DFT results

| Crystal | Symmetry | Functional | Valence-band separation E_v1 − E_v2 [eV] |
|---|---|---|---|
| HfAg2F6 | P21/c | r2SCAN | 0.00 |